First-principles data

Au2GaSb [R-3m] by r2SCAN+SOC => theoretical Eg 0.00 eV
Ti3Sn [Pm-3m], -0.5% axial strain in the [111] direction by PBEsol => theoretical Eg 0.00 eV
MgCdSTe [R3m] by HISS => theoretical Eg 1.97 eV
LaAg4Zn2 [I4/mmm] by PBEsol => theoretical Eg 0.00 eV
Ba2As [I4/mmm], under biaxial strain of +1.5% in the (100) plane by HSE06 => theoretical Eg 0.00 eV
In2TlAl2Sb5 [Imm2] by r2SCAN50 => theoretical Eg 2.23 eV
Li3Ag2HgAt6 [P31m], at the lattice parameters of Li3Ag2AuAt6 by PBEsol => theoretical Eg 0.00 eV
NbW4 [I4/m] by HSE06 => theoretical Eg 0.00 eV
Mg2Si2PSbAs2 [C2], under biaxial strain of +1.5% in the (001) plane by HSE06 => theoretical Eg 1.60 eV
RbNa2P [R-3m], at the lattice parameters of RbNa2As by LDA => theoretical Eg 0.27 eV
V2MoIr [Fm-3m] by vdW-DF2 => theoretical Eg 0.00 eV
Na3TiF7 [R3m] by HSE06 => theoretical Eg 6.32 eV
CaPtMnSi2 [I-4m2] by r2SCAN+rVV10 => theoretical Eg 0.00 eV
GaBNAs [P-6m2], -0.5% biaxial strain in the (0001) plane by r2SCAN+D3(BJ) => theoretical Eg 0.30 eV
CsGdO2 [P6_3/mmc] by HSE06 => theoretical Eg 3.93 eV
InGa5Te3Se3 [Cm], -1% uniaxial strain along [010] by HSE06+D3(BJ) => theoretical Eg 1.68 eV